DFT results

compound, space group, system, method, solution energy of Al [eV], solution energy of Al at the solubility limit [eV], Al solute misfit volume ΔV [Å^3]
orthorhombic CoGe2, Cmce, Al at infinite dilution, r2SCAN meta-GGA, -0.75, 0.12, -1.0